monoclinic Nd4Rh2Hg5 [#10], (1 0 -1) slab | r2SCAN meta-GGA | surface energy 0.8 J/m2
Hf4GaC2 [P63/mmc], (10-11) surface | r2SCAN meta-GGA | surface energy 2.1 J/m2
beta-As2Te3 [R-3m], (0001) surface | r2SCAN+D4 | surface energy 0.1 J/m2
orthorhombic Ba5Ga6O14 [#36], (1 0 1) slab | r2SCAN meta-GGA | surface energy 0.8 J/m2